Calculated properties

crystal & symmetry & system & method & remark & result \\
\hline
otherwise H-terminated Ge(001)-(2×1) & - & reaction SiH3* + H* → SiH2* + H2(g) (elimination from an adsorbed fragment; the group's H leaves with the other site's H) at the two atoms of one dimer (Ge-SiH3 and Ge-H), 2.56 nm² cell & r2SCAN+rVV10 & not checked against measurements; a spin crossing wasn't calculated & activation barrier 2.39 eV; overall energy barrier including desorption (largest rise from any state to a later one) 2.39 eV \\
the gas-phase reaction Ga(iPr)3 + HF → Ga(iPr)2F + C3H8 & - & - & transition-state theory on ωB97M(2)//PBE0-D3(BJ) & not checked against measurements; the barrier from the reactants' complex may be much higher & log10 k$_{eff}$ (s⁻¹) per molecule at 100 Pa co-reactant pressure and 200 °C 1.3; log10 k$_{eff}$ (s⁻¹) per molecule at 100 Pa co-reactant pressure and 300 °C 1.6; log10 k$_{eff}$ (s⁻¹) per molecule at 100 Pa co-reactant pressure and 400 °C 1.8 \\
amorphous In-Ga-Zn oxide (In:Ga:Zn = 3:1:1) & - & O atom (bonded to 3 In and 1 Zn at 2.03 to 2.27 Å), defect-free, quenched sample 3 & r2SCAN with semicore states & such values missed their lab check; a learned potential made the glass & ¹⁷O quadrupole coupling constant (C_Q) 3.26 MHz \\
gaseous ReI4⁻ & - & quintet, anion of: rhenium tetraiodide & ωB97X-D3(BJ) & - & r(Re-I) (center to ligand) 2.629 Å; smallest angle subtended at rhenium by two bonded iodine atoms 94 degrees; widest angle at rhenium between two Re–I bonds 151 degrees \\
gas-phase dissociative electron attachment e⁻ + Cu(acac)(CO) → Cu(CO)⁻ (as loosely held pieces) + acac & - & acac: acetylacetonato & B2GP-PLYP-D3(BJ)//ωB97X-D3(BJ) & not checked against measurements; a ground state's spin is unsure & thermochemical threshold E$_{th}$(0 K) 4.13 eV \\
aqueous conversion of [Ni(C4H5O6)(H2O)4]⁺ (octahedral, triplet, ligand bound by 1 alcohol OH and 1 carboxyl O, protonated at alcohol O, carboxyl O and coordinated alcohol O) to [Ni(C4H5O6)(H2O)5]⁺ (octahedral, triplet, ligand bound by 1 carboxyl O, protonated at alcohol O ×2 and carboxyl O) & - & balanced by liquid water; ligand, in any protonation state: L-tartrate & PBE0-D3(BJ)/SMD//B3LYP-D4 with no outer waters & not checked against measurements & change in standard Gibbs free energy at 25 °C 8.3 kJ/mol \\
InGaZnO$_4$ quenched into the amorphous state at 270 K ps⁻¹ & - & O atom (neighbours Ga at 1.84 Å (which has 4 O), Ga at 1.95 Å (5 O), In at 2.13 Å (5 O)), defect-free, quenched sample 3, 1 eV broadening, energy scale calibrated to ZnO's measured peak & LAK with a full core hole on r2SCAN geometries & such values missed their lab check; a learned potential made the glass & X-ray absorption onset E$_{onset}$ at the O K edge (0.25 Mb criterion) 532.04 eV; centroid energy of the O K-edge absorption spectrum between 528 and 548 eV 538.68 eV; E$_{peak}$ (O K-edge XAS, peak 1 of 4) 533.7 eV; position of the 2nd of 4 oxygen K-edge absorption peaks 537.8 eV; position of the 3rd of 4 oxygen K-edge X-ray absorption peaks 539.7 eV; O K-edge XAS peak position (4th of 4 peaks) 545.2 eV \\
reaction Al(CH3CH(CH2)CH3)3* → Al(CH3CH(CH2)CH3)2* + CH3CH(CH2)CH3* on Al/Ni-terminated NiAl(110) precovered with 3.0 (Cp) per nm² & - & 1.64 nm² cell & RPBE//rev-vdW-DF2 & the barrier may be too high, as the path starts above the reactants' lowest state; the saddle has no imaginary mode on a rigid slab & saddle-point energy with respect to the gaseous reactant 3.49 eV \\
Ni-terminated δ-Ni$_2$Si(100) with Ta substituted for one Si atom 0.6 Å below the surface & - & axes b < a < c & r2SCAN+rVV10 on rescaled rev-vdW-DF2 geometries & the same calculation in rev-vdW-DF2 missed its lab check on pure metals; the clean slab may be magnetic & substitution energy of Ta for Si relative to bulk Ta and bulk Si 1.86 eV \\
fluorosilicate glass (SiOF) with 7% F (modelled as Si36F8O68) & - & one H2O molecule, at one cell's lowest site, centred 2.63 Å from the nearest atom of the undisturbed glass, closest contact H to O 2.01 Å, at rest & r2SCAN+rVV10 & the glass is a bond-switching model & maximum guest harmonic frequency in the frozen-host approximation 3830 cm-1; 2nd largest harmonic wavenumber of the guest species with the host immobilized 3730 cm-1; 3rd highest harmonic normal-mode frequency of the gas species with the glass network fixed 1590 cm-1; 4th largest harmonic wavenumber of the guest species with the host immobilized 410 cm-1; 5th largest harmonic wavenumber of the guest species with the host immobilized 360 cm-1; 6th largest harmonic wavenumber of the guest species with the host immobilized 270 cm-1 \\
monoclinic hafnia & P2$_1$/c, monoclinic & nearest-neighbor O$_{\mathrm{i}}$–Si$_{\mathrm{Hf}}$ pair, charge +1, spin 1/2, about C1 symmetry, nucleus: O with 4 Hf at 2.12 to 2.24 Å, 3.58 Å from the atom with the most spin & HSE06 & - & oxygen-17 hyperfine interaction tensor eigenvalue closest to zero -1.59 MHz; intermediate-magnitude principal value of the ¹⁷O hyperfine tensor -1.64 MHz; ¹⁷O HFC principal value A$_{ii}$ (greatest in magnitude) -11.1 MHz; A$_{iso}$^core(¹⁷O) 2.46 MHz \\
the aqueous equilibrium [Mn(NH3)(H2O)6]²⁺ + NH3 ⇌ [Mn(NH3)2(H2O)4]²⁺ + 2 H2O & - & - & LC-ωPBE-D3(BJ)/SMD//B3LYP-D4 with no outer waters & the same calculation in ωB97M-V/SMD missed its lab check; the method's mean absolute error on like measurements is 8.8 log units & log K for binding at 25 °C 9.5 \\